Simulation summary

compound	case	theory	remark	result
reaction MoO2(acac)2* → MoO(acac)2* + O* on Mo(111)	acac: acetylacetonate	rev-vdW-DF2	this method puts whole depositions too far uphill	reaction energy with each species adsorbed separately -0.91 eV
reaction IrCp(CO)* → Ir(Cp)* + CO* on Ir(100)	-	optB88-vdW//rev-vdW-DF2	this method puts whole depositions too far uphill; an adsorbate's ring lies on the surface, and has nearly left its metal	reaction energy with each species adsorbed separately -0.41 eV
the reaction Al(hfac)* → Al* + hfac* on Al/Cu-terminated η2-CuAl(001) (axes b < c < a)	hfac: hexafluoroacetylacetonate	r²SCAN+rVV10//rev-vdW-DF2	this method puts whole depositions too far uphill	reaction energy with each species adsorbed separately 0.58 eV
H transfer from adsorbed Si2H6 to the Ni/Si-terminated NiSi(010) surface (unit cell with b < a < c) to give SiH3SiH2* and H*	-	r²SCAN+rVV10//rev-vdW-DF2	not checked against measurements; an adsorbate has partly split	reaction energy with each species adsorbed separately -0.91 eV
(01-12) GaF3 at the fivefold site	ligand transfer F* + SiCl4 → Cl* + SiFCl3, which hands Cl to a top Ga atom (originally bonded to 5 F; already with 1 Cl in place of as many F), in-plane supercell area: 2.01 nm2	RPBE//r²SCAN+rVV10	not checked against measurements; other bonds change too	reaction energy from the separated reactants to the adsorbed products, before desorption 0.31 eV
cleavage of hydrogen from surface-bound CH2C, with CHC and H both staying adsorbed, on NiAl(100) terminated by aluminum	-	RPBE//rev-vdW-DF2	not checked against measurements	reaction energy with each species adsorbed separately 0.05 eV
silicon-rich hydrogenated amorphous silicon nitride (SiN:H) with 13% H (modelled as Si52N56H16)	reaction Si-Si + NH3 → Si-NH2 + H-Si of one molecule with one Si-Si bond, at one 2.37 Å bond picked as typical, with the attacked Si bonded to 2 N and 2 Si, and the leaving Si to 1 H, 2 N and 1 Si at angles of 100°, 114° and 119° to the bond	r²SCAN on r²SCAN+rVV10 geometries	the same calculation in r2SCAN+rVV10 missed its lab check on reaction energies; the glass is a bond-switching model; other bonds change too	overall reaction energy from the free gas molecule and guest-free glass to the product (negative if downhill) 0.93 eV
clean monoclinic HfO2 (-111) surface	reaction AlMe2Cl → AlMeCl* + Me* (dissociative adsorption), computational cell spanning 1.31 nm^2	rev-vdW-DF2//r²SCAN+rVV10	not checked against measurements; other bonds change too	E(product) − E(separated reactants) -1.98 eV
Co(PF3)4* dissociation into Co(PF3)3* and PF3* on Co(0001)	-	r²SCAN+rVV10//rev-vdW-DF2	this method puts whole depositions too far uphill; a bond is so stretched that an adsorbate may be little more than its pieces; a ligand is bound by another atom than usual; its magnetic state may differ from rev-vdW-DF2's	reaction energy with each species adsorbed separately -1.83 eV
the reaction SiH3CH3* → CH3* + SiH3* on Si-terminated PtSi(011) (axes b < a < c) precovered with 15.8 Si per nm²	1.58 nm² cell	optB88-vdW//rev-vdW-DF2	not checked against measurements; the surface itself rearranges; the layer rearranges into a lower form than its reference; the search may have missed a lower arrangement of the layer	reaction energy with each species adsorbed separately -1.51 eV
amorphous phase of Ta3N5	reaction Ta-N + NH3 → Ta-NH2 + H-N of one molecule with one Ta-N bond, for one 2.04 Å bond chosen as representative, with 6 N around the Ta under attack and 4 Ta around the leaving N, at 99°, 112° and 127° to the bond	r²SCAN on r²SCAN+rVV10 geometries	the same calculation in r2SCAN+rVV10 missed its lab check on reaction energies; a learned potential made the glass; other bonds change too; the search is unsure in glasses with a metal; the attacked bond doesn't fully break	overall reaction energy from the free gas molecule and guest-free glass to the product (negative if downhill) 1.54 eV
surface dissociation step CH2C(CH2)NH* + * → CH2C(CH2)N* + H* on Hf/N-terminated HfN(100)	-	optB88-vdW//rev-vdW-DF2	not checked against measurements	reaction energy with each species adsorbed separately 0.06 eV
cleavage of NiCl2* into NiCl* + Cl* on a δ-Ni2Si(100) slab (cell axes b < a < c) terminated by Ni and pre-covered by 11.5 H per nm²	periodic surface cell of 1.05 square nanometres	rev-vdW-DF2	this method puts whole depositions too far uphill; the layer rearranges into a higher form than its reference, and a lower one may exist	reaction energy with each species adsorbed separately -0.65 eV
dissociation of adsorbed SiBr3Cl into adsorbed SiBr3 and adsorbed Cl on the Si-terminated (021) surface of ZrSi2 (c < a < b setting)	-	optB88-vdW//rev-vdW-DF2	not checked against measurements	reaction energy with each species adsorbed separately -1.66 eV
surface reaction Si2H6(ads) → 2 SiH3(ads) on Si-terminated CoSi2(111) with 6.3 CH2CHCH2 per nm² coadsorbed	periodic surface cell of 1.12 square nanometres	r²SCAN+rVV10//rev-vdW-DF2	not checked against measurements; the surface itself rearranges; the layer rearranges into a higher form than its reference, and a lower one may exist; the search may have missed a lower arrangement of the layer	reaction energy with each species adsorbed separately 0.92 eV
hydroxylated α-Al2O3(0001), with 5.1 terminal OH and 5.1 bridging OH per nm²	reaction O-H* + MgCp2 → O-Mg(C5H5)* + CpH (first ligand exchange), 1.37 nm² cell	r²SCAN+rVV10	not checked against measurements	reaction energy ΔE at the best site sampled, with reactants and products at infinite separation -1.85 eV